compound  symmetry  method  largest local moment [μ_B]  magnetization [T]  magnitude of the spin polarization at the Fermi level [%]  FM stabilisation energy against the most favourable competing order [meV per magnetic atom]
Co3CdN  Pm-3m  r2SCAN  1.25  0.78  49  46